Computed values

We ran r2SCAN on Pd8Np(301) surface (space group I4/mmm) (remark: on (301), next to Pd) and found that its r2SCAN H2S* dissociation barrier is 0.13 eV and its H2S dissociated-state energy with the fragments next to each other (r2SCAN meta-GGA) is -1.54 eV.
When Y10C3Bi4 (space group I4/mmm) is calculated with r2SCAN, the elongation of the equilibrium morphology is 1, the flatness of the equilibrium crystal shape is 1.63, the area fraction of the dominant facet family in the Wulff shape is 44 %, the Wulff-averaged surface energy is 0.676 J/m², the 5 nm particle formation energy is -0.590 eV per atom and the Wulff crystal sphericity is 0.83.
We ran r2SCAN on AlY3(111) surface (space group Pm-3m) (remark: on (111), with the saddle 0.21 eV below the gas) and found that its energy barrier for dissociating gaseous NH3 on the surface (r²SCAN) is 0.00 eV.
When Si2Te (space group Cmcm) is calculated with r2SCAN, the bulk modulus K is 29 GPa.